{"compound": "near-interfacial nitrogen vacancy in the Al2O3/Al0.25Ga0.75N(0001) system", "system": "1.5 Å into the Al0.25Ga0.75N from interface 1, the Ga face, (0001), of Al0.25Ga0.75N against Al2O3, at a site bonded to 1 Al + 3 Ga", "method": "DFT-r2SCAN", "remark": "one site in one model; the defect moves or rebonds away from this site; not converged with the cell's size; the same calculation in HSE06 missed its lab check", "ε(+3/+1) − E_VBM, Al0.25Ga0.75N [eV]": 1.02}